## Ta3WCo8 (P3m1), Hf substituting for Ta (next to 12 Co, 1 Ta and 3 W), 1 in 9
PBEsol results
DOS within ~0.4 eV of EF: 1.447 states/eV per atom

## Mn₅NiS₈ (I4̄m2)
r2SCAN results
DOS within ~0.4 eV of EF: 0.536 states/eV per atom
spin polarization around the Fermi energy: 34.65 %
largest local magnetic moment (spin contribution): 3.702 Bohr magnetons